Calculated properties

PBEsol on r²SCAN+rVV10 geometries predicts that a substrate-free HfO2 film with a thickness of 6 cation layers, cut parallel to the (010) plane of the polar Pca21 crystal (polar axis c, 2×1 cell, bare, doped with 2 La for Hf and 1 O vacancy per 53 Å² cell, dopants in the second cation layer at the face with the higher vacuum level before doping) (remark: the same calculation in r2SCAN+rVV10 missed its lab check; includes the doped film's leaving its phase with the dopants in the middle) has a segregation energy, E(La at site) − E(La at slab centre) of -0.084 eV per La.

r²SCAN on r²SCAN+rVV10 geometries predicts that a substrate-free ZrO2 film with a thickness of 6 cation layers, cut parallel to the (001) plane of the polar Pca21 crystal (P along [001], 1×2 supercell, 2 each of OH⁻ on the (+) polar surface and H⁺ on the (−) polar surface, Zr-site doping with 2 La plus 1 O vacancy per 53 Å² supercell, La in cation layer 1 counted from the (+) surface) (remark: the same calculation in r2SCAN+rVV10 missed its lab check; the doped film is only metastable with the dopants in the middle; includes a rearrangement of a face with the dopants in the middle) has a segregation energy, E(La at site) − E(La at slab centre) of -0.837 eV per La.